When the electron-induced heterolytic cleavage AlH2(OH2) → AlH(OH2)⁺ + H⁻ in the gas phase is calculated with CCSD(T)//ωB97X-D3(BJ) (remark: not checked against measurements), the thermochemical threshold at 0 K is 8.43 eV.

We ran CCSD(T)//ωB97X-D3(BJ) on the gas-phase ion-pair formation e⁻ + SiF2I → SiF2⁺ + I⁻ + e⁻ (remark: not checked against measurements) and found that its thermochemical threshold at 0 K is 8.89 eV.

When the gas-phase electron-impact dissociative ionization GeH2(OH) + e⁻ → GeH2⁺ (weakly bound complex) + OH + 2e⁻ is calculated with r2SCAN-D4//ωB97X-D3(BJ) (remark: not checked against measurements), the thermochemical threshold at 0 K is 12.19 eV.

When the gas-phase dissociative electron attachment e⁻ + isoprene → CH2CHC(CH2)2⁻ + H (parent molecule: 2-methyl-1,3-butadiene) is calculated with CCSD(T)//ωB97X-D3(BJ) (remark: not checked against measurements), the thermochemical threshold at 0 K is 3.19 eV.

When the gas-phase dissociative electron attachment e⁻ + Co(allyl)(CO)3 → Co(CO)3⁻ + allyl is calculated with B2GP-PLYP-D3(BJ)//ωB97X-D3(BJ) (remark: not checked against measurements; the double hybrid and the other functionals disagree), the thermochemical threshold at 0 K is -0.78 eV.

We ran r2SCAN-D4//ωB97X-D3(BJ) on the gas-phase dissociative ionization e⁻ + disilazane → NSi2H6 + H⁺ + 2 e⁻ (remark: not checked against measurements) and found that its thermochemical threshold at 0 K is 18.03 eV.

When the gas-phase ion-pair formation e⁻ + GaMe(dmae) → Ga(dmae)⁺ + CH3⁻ + e⁻ (dmae: 2-dimethylaminoethoxo) is calculated with PBE0-D3(BJ)//ωB97X-D3(BJ) (remark: not checked against measurements), the thermochemical threshold at 0 K is 8.61 eV.

When the gas-phase dissociative electron attachment e⁻ + AuMe(PF3) → Au(PF3)⁻ + CH3 is calculated with PBE0-D3(BJ)//ωB97X-D3(BJ) (remark: not checked against measurements), the thermochemical threshold at 0 K is 1.24 eV.

We ran PBE0-D3(BJ)//ωB97X-D3(BJ) on the gas-phase ion-pair formation e⁻ + SiMeCl3 → SiMeCl2⁺ + Cl⁻ + e⁻ (remark: not checked against measurements) and found that its thermochemical threshold at 0 K is 8.49 eV.

We ran CCSD(T)//ωB97X-D3(BJ) on F-atom loss on electron ionization of gaseous HfF3Cl (products: HfF2Cl⁺ + F + 2 e⁻) (remark: not checked against measurements) and found that its thermochemical threshold at 0 K is 14.89 eV.

We ran B2GP-PLYP-D3(BJ)//ωB97X-D3(BJ) on the gas-phase ion-pair formation e⁻ + GeMeI3 → GeI3⁻ + CH3⁺ + e⁻ (remark: not checked against measurements) and found that its thermochemical threshold at 0 K is 9.01 eV.

We ran ωB97M-V//ωB97X-D3(BJ) on the gas-phase dissociative electron attachment e⁻ + TiCl(NH2)3 → TiCl(NH2)2⁻ + NH2 (remark: not checked against measurements; unsure, as CCSD(T) disagrees; a ground state's spin is unsure) and found that its thermochemical threshold at 0 K is 2.85 eV.

When the gas-phase ion-pair formation e⁻ + AlCl2(OiPr) → AlCl2⁻ + OiPr⁺ (rearranged) + e⁻ is calculated with r2SCAN-D4//ωB97X-D3(BJ) (remark: not checked against measurements), the thermochemical threshold at 0 K is 8.22 eV.

When the gas-phase dissociative ionization e⁻ + disilazane → NSi2H6⁺ (rearranged) + H + 2 e⁻ is calculated with PBE0-D3(BJ)//ωB97X-D3(BJ) (remark: not checked against measurements), the thermochemical threshold at 0 K is 10.37 eV.

We ran r2SCAN-D4//ωB97X-D3(BJ) on the gas-phase ion-pair formation e⁻ + Si(NMe2)2(OEt) → Si(NMe2)(OEt)⁺ + NMe2⁻ + e⁻ (remark: not checked against measurements) and found that its thermochemical threshold at 0 K is 9.18 eV.

When the gas-phase dissociative ionization e⁻ + Ru(iPrCp)2 → Ru(iPrCp) + iPrCp⁺ (rearranged) + 2 e⁻ is calculated with r2SCAN-D4//ωB97X-D3(BJ) (remark: not checked against measurements), the thermochemical threshold at 0 K is 12.91 eV.

We ran r2SCAN-D4//ωB97X-D3(BJ) on the electron-induced heterolytic cleavage SnHF2 → SnF2⁺ + H⁻ in the gas phase (remark: not checked against measurements) and found that its thermochemical threshold at 0 K is 11.15 eV.

We ran CCSD(T)//ωB97X-D3(BJ) on dissociative electron attachment to gas-phase InH3(NH3) giving InH2(NH3)⁻ (a weakly bound complex of fragments) + H (remark: not checked against measurements) and found that its thermochemical threshold at 0 K is 2.12 eV.

When the gas-phase dissociative ionization e⁻ + SnCl3(NEtMe) → SnCl2(NEtMe) + Cl⁺ + 2 e⁻ is calculated with B2GP-PLYP-D3(BJ)//ωB97X-D3(BJ) (remark: not checked against measurements), the thermochemical threshold at 0 K is 16.11 eV.

When electron-attachment-induced CO loss from gas-phase IrF(CO) giving IrF⁻ is calculated with r2SCAN-D4//ωB97X-D3(BJ) (remark: not checked against measurements), the thermochemical threshold at 0 K is 1.37 eV.

When the electron-induced heterolytic cleavage PHF2 → PHF⁺ + F⁻ in the gas phase is calculated with ωB97M-V//ωB97X-D3(BJ) (remark: not checked against measurements), the thermochemical threshold at 0 K is 11.14 eV.

When the gas-phase ion-pair formation e⁻ + SiEt(OMe) → SiEt⁺ + OCH3⁻ + e⁻ is calculated with ωB97M-V//ωB97X-D3(BJ) (remark: not checked against measurements), the thermochemical threshold at 0 K is 9.82 eV.

We ran r2SCAN-D4//ωB97X-D3(BJ) on the gas-phase ion-pair formation e⁻ + HfMe(NMe2)2 → HfMe(NMe2)⁺ + NMe2⁻ + e⁻ (remark: not checked against measurements) and found that its thermochemical threshold at 0 K is 9.43 eV.

When the electron-induced heterolytic cleavage IrOBr3 → IrOBr2⁺ + Br⁻ in the gas phase is calculated with CCSD(T)//ωB97X-D3(BJ) (remark: not checked against measurements; some of this molecule's thresholds have a large triples correction), the thermochemical threshold at 0 K is 7.71 eV.